Task: estimate the r2SCAN result for the 10 O atoms (those within 4 Å of the defect) at an O vacancy (charge 0; the missing O was bonded to 2 In and 1 Ga; nearest metals Ga at 1.4 Å, In at 1.7 Å, In at 2.3 Å, Ga at 3.3 Å and Zn at 3.8 Å) in a-InGaZnO₄ at a low density of 4.75 g/cm³ (remark: not checked against measurements; a learned potential made the glass).
Answer: mean O 1s binding energy shift in the initial-state approximation, relative to the same atoms without the defect 0.09 eV